DFT results

unsupported 3-cation-layer ZrO2 (100) slab cleaved from the monoclinic P21/c phase, clean surface by HSE06 on r²SCAN+rVV10 geometries (remark: this method missed its lab check; the k-mesh can miss a band edge) -> ionisation energy (from the bulk band edge, face with the higher vacuum level) 8.69 eV, ionisation energy (from the bulk band edge, face with the lower vacuum level) 7.45 eV
substrate-free HfO2 film 6 cation layers thick, cut parallel to the (100) plane of the antipolar Pbca crystal, 10.0 × 5.2 × 5.0 Å cell setting, +3% equibiaxial strain, adsorbate-free by r²SCAN+rVV10 (remark: the same calculation in HSE06 missed its lab check; it may have no barrier to the lower form; only metastable; the k-mesh can miss a band edge) -> ionisation energy (from the bulk band edge, mean of both faces) 8.06 eV
a free-standing (101) film of 6 cation layers cut from rutile (P42/mnm) TiO2, 2×1 cell, with 2 × (O replaced by NH) on each face per 50 Å² cell by r²SCAN+rVV10 (remark: not checked against measurements; sensitive to the arrangement of H; the k-mesh can miss a band edge) -> ionisation energy (mean of both faces) 6.47 eV, electron affinity (mean of both faces) 4.19 eV, computed band gap (counting any surface states) 2.29 eV
unsupported 5-cation-layer Hf0.5Zr0.5O2 (111) slab cleaved from the monoclinic P21/c phase, alternating planes of hafnium and zirconium, uptake of 6 H2O per 49 Å² cell on each face by r²SCAN+rVV10 (remark: not checked against measurements; some molecules are loosely bound and turn easily; sensitive to the arrangement of H; the k-mesh can miss a band edge) -> ionisation energy (face with the higher vacuum level) 6.16 eV, ionisation energy (face with the lower vacuum level) 6.12 eV, electron affinity (face with the higher vacuum level) 1.72 eV, electron affinity (face with the lower vacuum level) 1.68 eV, computed band gap (counting any surface states) 4.44 eV
free-standing (01-11) film of 3 cation layers cut from hexagonal (P-3m1) La2O3, orientation given in the axes of a 3.9 × 3.9 × 6.1 Å cell, both faces clean by r²SCAN+rVV10 (remark: not checked against measurements; the k-mesh can miss a band edge) -> ionisation energy (mean of both faces) 5.01 eV, electron affinity (mean of both faces) 1.23 eV, computed band gap (counting any surface states) 3.79 eV
free-standing (110)-cut slab of CaF₂-type CeO2 (Fm-3m) containing 5 cation planes, clean surface by r²SCAN+rVV10 (remark: not checked against measurements; the k-mesh can miss a band edge) -> ionisation energy (mean of both faces) 5.03 eV, electron affinity (mean of both faces) 3.29 eV, computed band gap (counting any surface states) 1.75 eV
isolated slab of 2 cation layers cleaved from bulk rutile GeO2 (P42/mnm) along the (100) plane, clean surface by one-shot HSE06 on r²SCAN+rVV10 orbitals and geometries (remark: not checked against measurements; the film left that phase as it relaxed, and what it became depends on the search; the k-mesh can miss a band edge) -> ionisation energy (mean of both faces) 9.13 eV, electron affinity (mean of both faces) 4.05 eV, computed band gap (counting any surface states) 5.08 eV
free-standing wurtzite (P6_3mc) GaN(0001) slab with 6 cation layers, 2×2 supercell, 3 F⁻ adsorbed on the positive surface and as many H⁺ on the negative surface per 35 Å² cell by one-shot HSE06 on r²SCAN+rVV10 orbitals and geometries (remark: this method missed its lab check; sensitive to the arrangement of H; the k-mesh can miss a band edge) -> ionisation energy (from the bulk band edge, polarization's positive face) 8.19 eV, ionisation energy (from the bulk band edge, polarization's negative face) 4.82 eV
(100)-oriented freestanding β-Ga2O3 (C2/m) film 6 cation layers thick, orientation given in the axes of a 12.2 × 3.0 × 5.8 Å cell, both faces clean by r²SCAN+rVV10 (remark: not checked against measurements; the k-mesh can miss a band edge) -> ionisation energy (mean of both faces) 7.34 eV, electron affinity (mean of both faces) 4.44 eV, computed band gap (counting any surface states) 2.90 eV
isolated slab of 6 cation layers cleaved from bulk rutile SnO2 (P42/mnm) along the (101) plane, O adatoms bound as peroxide, 1 per 27 Å² on each surface by one-shot HSE06 on r²SCAN+rVV10 orbitals and geometries (remark: not checked against measurements; the k-mesh can miss a band edge) -> ionisation energy (mean of both faces) 8.56 eV
unsupported 6-cation-layer Hf0.5Zr0.5O2 (-111) slab cleaved from the monoclinic P21/c phase, Hf and Zr in alternate planes, bare, doped with 1 Sr for Hf and 1 O vacancy per 44 Å² cell, dopants in the middle layers by one-shot HSE06 on r²SCAN+rVV10 orbitals and geometries (remark: not checked against measurements; the k-mesh can miss a band edge) -> ionisation energy (face with the higher vacuum level) 7.60 eV, ionisation energy (face with the lower vacuum level) 7.48 eV, electron affinity (face with the higher vacuum level) 2.85 eV, electron affinity (face with the lower vacuum level) 2.74 eV, computed band gap (counting any surface states) 4.74 eV